Calculated properties

Within PBEsol on r2SCAN geometries, a cadmium-on-boron substitution (Cd_B) in TaB2 [P6/mmm] (remark: not checked against measurements) is found to have a dissolution energy of Cd with elemental bulk Cd and B as reference states of 6.68 eV.

Interstitial Be in HfB2 [P6/mmm] was studied in RPBE on r2SCAN geometries (remark: not checked against measurements; may not be converged with the cell's size; it pushes an atom of B off its site), where its solution energy of Be relative to bulk Be equals 6.05 eV.